DFT results

hydroxylated (0001) surface of α-Al2O3 with a bridging OH density of 15.3 nm⁻², adsorbed product of the step O-H* + Hf(NEtMe)4 → O-Hf(NEtMe)3* + HNEtMe, coverage 0.73 per nm² / r²SCAN on r²SCAN+rVV10 geometries (remark: the product may have lower forms) / ΔE_vac (adsorbate-covered minus adsorbate-free surface) 0.67 eV
hydroxyl-covered β-Ga2O3(010) slab with 5.8 terminal and 5.8 bridging OH per nm² of surface, adsorbed product of the step O-H* + MoO2Cl2 → O-MoO2Cl* + HCl, coverage 0.73 per nm² / r²SCAN on r²SCAN+rVV10 geometries (remark: the product may have lower forms) / ΔE_vac (adsorbate-covered minus adsorbate-free surface) 0.38 eV